Calculations on TiNbV2N4 (P4/mmm) (cell parameters taken from ZrNbV2N4) with GGA-PBEsol yield a net spin moment of 0.09 μB/atom.